First-principles data

low quartz (silicon dioxide), complex of an oxygen vacancy and a substitutional boron impurity at the silicon site, overall spin moment 0 μB when the defect charge is +1, 1 μB when it is 0, metastable arrangement when it is 0 by HISS (remark: other motions may carry the capture; one vibration describes it poorly; from an extrapolated curve; such barriers missed their lab check, and real ones can be far lower) => non-radiative hole-capture barrier by Marcus theory, starting from charge state 0 0.41 eV
germanium, complex of oxygen in an interstitial position and aluminum on a lattice site, at the measured lattice, charge -1, atom: Al with 1 O at 1.69 Å and 3 Ge at 2.41 to 2.43 Å, part of the defect by PBEsol ΔSCF on r²SCAN geometries (remark: such values missed their lab check, which had only other elements; one k-point can split like atoms by about 0.3 eV) => ΔE_B(Al 2p) relative to Al_Ge (q = -1) -0.14 eV